Relaxed structures from a DFT study of atomic B adsorbed on Rh(211) precovered with 10.3 B per nm²

They can include metastable forms and reference structures, such as a clean host or a free molecule. Learned potentials proposed many of the starting structures, and made any amorphous part.

A slab (B12Rh72), relaxed in rev-vdW-DF2 with the first 36 atoms held:
84
Lattice="10.4379 0 0 -2.0876 10.227 0 0 0 22.5" pbc="T T F"
Rh 9.394 0.852 6
Rh 7.307 2.557 6
Rh 5.219 4.261 6
Rh 3.131 5.966 6
Rh 1.044 7.67 6
Rh -1.044 9.375 6
Rh 3.479 0 6.778
Rh 1.392 1.704 6.778
Rh -0.696 3.409 6.778
Rh 7.654 5.114 6.778
Rh 5.567 6.818 6.778
Rh 3.479 8.523 6.778
Rh 5.915 0.852 7.556
Rh 3.827 2.557 7.556
Rh 1.74 4.261 7.556
Rh -0.348 5.966 7.556
Rh 8.002 7.67 7.556
Rh 5.915 9.375 7.556
Rh 0 0 8.334
Rh 8.35 1.704 8.334
Rh 6.263 3.409 8.334
Rh 4.175 5.114 8.334
Rh 2.088 6.818 8.334
Rh 0 8.523 8.334
Rh 2.436 0.852 9.112
Rh 0.348 2.557 9.112
Rh 8.698 4.261 9.112
Rh 6.611 5.966 9.112
Rh 4.523 7.67 9.112
Rh 2.436 9.375 9.112
Rh 6.959 0 9.89
Rh 4.871 1.704 9.89
Rh 2.783 3.409 9.89
Rh 0.696 5.114 9.89
Rh -1.392 6.818 9.89
Rh 6.959 8.523 9.89
Rh 9.388 0.845 10.628
Rh 7.29 2.529 10.637
Rh 5.189 4.244 10.643
Rh 3.12 5.96 10.634
Rh 1.032 7.665 10.627
Rh -1.049 9.363 10.628
Rh 1.364 1.67 11.422
Rh 9.708 3.361 11.443
Rh 7.618 5.068 11.449
Rh 5.525 6.776 11.427
Rh 3.452 8.49 11.402
Rh 1.381 10.216 11.424
Rh 5.906 0.863 12.224
Rh 3.838 2.546 12.222
Rh 1.702 4.249 12.232
Rh -0.412 5.9 12.201
Rh 7.949 7.596 12.207
Rh 5.933 9.351 12.211
Rh 6.297 3.475 13.038
Rh 0.03 0.029 13.069
Rh 8.399 1.778 13.102
Rh 4.227 5.212 13.12
Rh 2.109 6.902 13.074
Rh 0.041 8.572 13.055
B 1.332 2.483 13.339
B 4.265 8.815 13.301
B 5.642 7.088 13.447
B -0.566 3.456 13.493
B 7.751 5.256 13.502
Rh 2.488 0.83 13.843
Rh 2.399 9.449 13.875
B 0.3 6.775 14.024
B -1.731 8.481 14.039
B 2.466 5.28 14.197
B 9.046 0.349 14.511
Rh 7.021 0.014 14.743
Rh 4.951 1.823 14.672
B 7.063 2.078 14.703
Rh 2.727 3.363 14.735
B 4.747 3.951 14.68
Rh 0.447 4.826 14.687
Rh 8.817 6.538 14.706
Rh 6.79 8.346 14.672
Rh 4.128 7.441 14.762
Rh 0.061 2.036 14.861
Rh 6.22 5.59 14.947
Rh 8.325 3.819 14.995
B 6.264 3.479 15.284

A slab (B12Rh72), relaxed in rev-vdW-DF2 with the first 36 atoms held:
84
Lattice="10.4379 0 0 -2.0876 10.227 0 0 0 22.5" pbc="T T F"
Rh 9.394 0.852 6
Rh 7.307 2.557 6
Rh 5.219 4.261 6
Rh 3.131 5.966 6
Rh 1.044 7.67 6
Rh -1.044 9.375 6
Rh 3.479 0 6.778
Rh 1.392 1.704 6.778
Rh -0.696 3.409 6.778
Rh 7.654 5.114 6.778
Rh 5.567 6.818 6.778
Rh 3.479 8.523 6.778
Rh 5.915 0.852 7.556
Rh 3.827 2.557 7.556
Rh 1.74 4.261 7.556
Rh -0.348 5.966 7.556
Rh 8.002 7.67 7.556
Rh 5.915 9.375 7.556
Rh 0 0 8.334
Rh 8.35 1.704 8.334
Rh 6.263 3.409 8.334
Rh 4.175 5.114 8.334
Rh 2.088 6.818 8.334
Rh 0 8.523 8.334
Rh 2.436 0.852 9.112
Rh 0.348 2.557 9.112
Rh 8.698 4.261 9.112
Rh 6.611 5.966 9.112
Rh 4.523 7.67 9.112
Rh 2.436 9.375 9.112
Rh 6.959 0 9.89
Rh 4.871 1.704 9.89
Rh 2.783 3.409 9.89
Rh 0.696 5.114 9.89
Rh -1.392 6.818 9.89
Rh 6.959 8.523 9.89
Rh 9.39 0.84 10.633
Rh 7.294 2.528 10.635
Rh 5.194 4.243 10.635
Rh 3.12 5.959 10.633
Rh 1.032 7.664 10.629
Rh -1.047 9.362 10.629
Rh 1.365 1.667 11.421
Rh 9.71 3.362 11.435
Rh 7.619 5.071 11.443
Rh 5.527 6.777 11.435
Rh 3.449 8.489 11.421
Rh 1.386 10.22 11.426
Rh 5.907 0.864 12.219
Rh 3.841 2.552 12.219
Rh 1.71 4.252 12.22
Rh -0.409 5.899 12.205
Rh 7.95 7.597 12.205
Rh 5.912 9.344 12.22
Rh 6.316 3.474 13.032
Rh 0.038 0.025 13.075
Rh 8.418 1.777 13.092
Rh 4.233 5.193 13.092
Rh 2.105 6.86 13.075
Rh 0.048 8.581 13.055
B 1.385 2.508 13.337
B 4.268 8.676 13.337
B -0.491 3.498 13.474
B 7.775 5.263 13.492
B 5.614 7.034 13.475
Rh 2.505 0.85 13.851
Rh 2.42 9.442 13.85
B 0.298 6.806 14.031
B 8.697 8.471 14.031
B 9.028 0.324 14.479
B 2.687 5.501 14.479
Rh 4.968 1.823 14.666
B 7.091 2.072 14.683
Rh 2.772 3.454 14.707
B 4.787 3.952 14.683
Rh 0.531 4.883 14.664
Rh 8.823 6.545 14.713
Rh 6.765 8.315 14.664
Rh 4.918 10.225 14.706
Rh 0.09 2.062 14.833
Rh 4.09 7.318 14.833
Rh 8.377 3.823 14.961
Rh 6.245 5.563 14.963
B 6.308 3.464 15.278

A slab (B12Rh72), relaxed in rev-vdW-DF2 with the first 36 atoms held:
84
Lattice="10.4379 0 0 -2.0876 10.227 0 0 0 22.5" pbc="T T F"
Rh 9.394 0.852 6
Rh 7.307 2.557 6
Rh 5.219 4.261 6
Rh 3.131 5.966 6
Rh 1.044 7.67 6
Rh -1.044 9.375 6
Rh 3.479 0 6.778
Rh 1.392 1.704 6.778
Rh -0.696 3.409 6.778
Rh 7.654 5.114 6.778
Rh 5.567 6.818 6.778
Rh 3.479 8.523 6.778
Rh 5.915 0.852 7.556
Rh 3.827 2.557 7.556
Rh 1.74 4.261 7.556
Rh -0.348 5.966 7.556
Rh 8.002 7.67 7.556
Rh 5.915 9.375 7.556
Rh 0 0 8.334
Rh 8.35 1.704 8.334
Rh 6.263 3.409 8.334
Rh 4.175 5.114 8.334
Rh 2.088 6.818 8.334
Rh 0 8.523 8.334
Rh 2.436 0.852 9.112
Rh 0.348 2.557 9.112
Rh 8.698 4.261 9.112
Rh 6.611 5.966 9.112
Rh 4.523 7.67 9.112
Rh 2.436 9.375 9.112
Rh 6.959 0 9.89
Rh 4.871 1.704 9.89
Rh 2.783 3.409 9.89
Rh 0.696 5.114 9.89
Rh -1.392 6.818 9.89
Rh 6.959 8.523 9.89
Rh 9.389 0.844 10.632
Rh 7.29 2.524 10.632
Rh 5.193 4.241 10.635
Rh 3.117 5.961 10.625
Rh 1.029 7.66 10.631
Rh -1.054 9.357 10.634
Rh 1.363 1.673 11.428
Rh 9.717 3.366 11.437
Rh 7.618 5.059 11.405
Rh 5.511 6.762 11.412
Rh 3.45 8.493 11.402
Rh 1.38 10.216 11.43
Rh 5.91 0.863 12.227
Rh 3.839 2.549 12.218
Rh 1.701 4.262 12.233
Rh 7.933 7.585 12.23
Rh 5.932 9.347 12.232
Rh -0.431 5.891 12.272
Rh 6.323 3.489 13.031
Rh 0.029 0.048 13.081
Rh 8.423 1.786 13.082
Rh 4.203 5.195 13.076
Rh 2.134 6.901 13.063
Rh 0.047 8.56 13.058
B 1.394 2.52 13.349
B 4.256 8.905 13.324
B 8.035 5.278 13.416
B 5.7 7.405 13.369
B -0.538 3.512 13.501
Rh 2.483 0.829 13.847
Rh 2.383 9.441 13.899
B -1.724 8.499 14.015
B 0.388 6.808 14.084
B 2.528 5.343 14.283
B 9.086 0.468 14.59
Rh 4.943 1.826 14.601
B 6.986 2.223 14.61
B 4.938 3.914 14.575
Rh 6.283 5.673 14.625
Rh 7.032 0.122 14.737
Rh 2.814 3.403 14.712
Rh 0.521 4.874 14.727
Rh 4.162 7.443 14.714
Rh 8.853 6.605 14.832
Rh 6.846 8.494 14.829
Rh 0.107 2.072 14.862
Rh 8.348 3.81 14.869
B 7.132 6.872 15.954

A slab (B12Rh72), relaxed in rev-vdW-DF2 with the first 36 atoms held:
84
Lattice="10.4379 0 0 -2.0876 10.227 0 0 0 22.5" pbc="T T F"
Rh 9.394 0.852 6
Rh 7.307 2.557 6
Rh 5.219 4.261 6
Rh 3.131 5.966 6
Rh 1.044 7.67 6
Rh -1.044 9.375 6
Rh 3.479 0 6.778
Rh 1.392 1.704 6.778
Rh -0.696 3.409 6.778
Rh 7.654 5.114 6.778
Rh 5.567 6.818 6.778
Rh 3.479 8.523 6.778
Rh 5.915 0.852 7.556
Rh 3.827 2.557 7.556
Rh 1.74 4.261 7.556
Rh -0.348 5.966 7.556
Rh 8.002 7.67 7.556
Rh 5.915 9.375 7.556
Rh 0 0 8.334
Rh 8.35 1.704 8.334
Rh 6.263 3.409 8.334
Rh 4.175 5.114 8.334
Rh 2.088 6.818 8.334
Rh 0 8.523 8.334
Rh 2.436 0.852 9.112
Rh 0.348 2.557 9.112
Rh 8.698 4.261 9.112
Rh 6.611 5.966 9.112
Rh 4.523 7.67 9.112
Rh 2.436 9.375 9.112
Rh 6.959 0 9.89
Rh 4.871 1.704 9.89
Rh 2.783 3.409 9.89
Rh 0.696 5.114 9.89
Rh -1.392 6.818 9.89
Rh 6.959 8.523 9.89
Rh 9.392 0.847 10.63
Rh 7.294 2.529 10.632
Rh 5.2 4.241 10.633
Rh 3.129 5.961 10.637
Rh 1.036 7.661 10.63
Rh -1.047 9.358 10.628
Rh 1.363 1.668 11.422
Rh 9.717 3.367 11.437
Rh 7.622 5.08 11.431
Rh 3.456 8.482 11.449
Rh 1.389 10.216 11.426
Rh 5.536 6.783 11.451
Rh 5.91 0.852 12.214
Rh 3.838 2.545 12.208
Rh 1.707 4.253 12.214
Rh -0.427 5.892 12.215
Rh 7.944 7.604 12.216
Rh 5.915 9.357 12.2
Rh 6.332 3.483 13.04
Rh 0.048 8.568 13.044
Rh 0.033 0.013 13.067
Rh 8.424 1.778 13.061
Rh 4.218 5.168 13.068
Rh 2.092 6.834 13.086
B 1.416 2.519 13.348
B 4.326 8.753 13.396
B -0.519 3.512 13.495
B 7.815 5.186 13.49
B 5.633 6.881 13.513
Rh 2.493 0.821 13.835
Rh 2.431 9.394 13.849
B 0.257 6.801 14.037
B -1.715 8.45 14.045
B 9.06 0.413 14.512
B 2.687 5.477 14.482
Rh 4.93 1.772 14.581
B 6.979 2.223 14.617
B 4.886 3.822 14.595
Rh 6.753 8.41 14.629
Rh 7.014 0.121 14.708
Rh 2.812 3.442 14.7
Rh 0.566 4.896 14.67
Rh 8.784 6.515 14.735
Rh 0.104 2.057 14.829
Rh 8.372 3.763 14.9
Rh 4.107 7.311 14.889
Rh 6.184 5.441 14.971
B 5.892 7.179 15.889

A slab (B12Rh72), relaxed in rev-vdW-DF2 with the first 36 atoms held:
84
Lattice="10.4379 0 0 -2.0876 10.227 0 0 0 22.5" pbc="T T F"
Rh 9.394 0.852 6
Rh 7.307 2.557 6
Rh 5.219 4.261 6
Rh 3.131 5.966 6
Rh 1.044 7.67 6
Rh -1.044 9.375 6
Rh 3.479 0 6.778
Rh 1.392 1.704 6.778
Rh -0.696 3.409 6.778
Rh 7.654 5.114 6.778
Rh 5.567 6.818 6.778
Rh 3.479 8.523 6.778
Rh 5.915 0.852 7.556
Rh 3.827 2.557 7.556
Rh 1.74 4.261 7.556
Rh -0.348 5.966 7.556
Rh 8.002 7.67 7.556
Rh 5.915 9.375 7.556
Rh 0 0 8.334
Rh 8.35 1.704 8.334
Rh 6.263 3.409 8.334
Rh 4.175 5.114 8.334
Rh 2.088 6.818 8.334
Rh 0 8.523 8.334
Rh 2.436 0.852 9.112
Rh 0.348 2.557 9.112
Rh 8.698 4.261 9.112
Rh 6.611 5.966 9.112
Rh 4.523 7.67 9.112
Rh 2.436 9.375 9.112
Rh 6.959 0 9.89
Rh 4.871 1.704 9.89
Rh 2.783 3.409 9.89
Rh 0.696 5.114 9.89
Rh -1.392 6.818 9.89
Rh 6.959 8.523 9.89
Rh 9.383 0.849 10.632
Rh 7.29 2.534 10.637
Rh 5.191 4.236 10.644
Rh 3.131 5.963 10.626
Rh 1.03 7.664 10.618
Rh -1.054 9.363 10.622
Rh 3.476 0 11.419
Rh 1.353 1.667 11.432
Rh 7.623 5.069 11.428
Rh 5.524 6.771 11.418
Rh 3.444 8.474 11.408
Rh 9.714 3.37 11.455
Rh 5.91 0.891 12.226
Rh 3.837 2.543 12.221
Rh 1.708 4.263 12.219
Rh -0.426 5.899 12.216
Rh 5.965 9.365 12.195
Rh 7.939 7.582 12.277
Rh 0.051 8.578 13.002
Rh 8.396 1.774 13.107
Rh 6.323 3.501 13.074
Rh 4.217 5.203 13.083
Rh 2.075 6.887 13.08
Rh -2.051 10.224 13.097
B 4.208 9.216 13.216
B 1.359 2.534 13.337
B 6.004 7.042 13.395
B -0.593 3.508 13.517
B 7.766 5.228 13.49
Rh 2.457 0.829 13.843
Rh 2.332 9.441 13.91
B 0.243 6.814 14.043
B -1.599 8.456 14.121
B 2.519 5.314 14.239
B 9.044 0.4 14.501
Rh 4.254 7.536 14.514
Rh 4.932 1.815 14.615
B 4.894 3.895 14.595
B 6.97 2.247 14.691
Rh 2.792 3.387 14.708
Rh 0.505 4.871 14.683
Rh 0.086 2.059 14.837
Rh 8.792 6.51 14.772
Rh 6.847 8.458 14.758
Rh 6.995 0.098 14.873
Rh 8.337 3.794 14.934
Rh 6.205 5.57 14.859
B 5.161 8.6 15.903
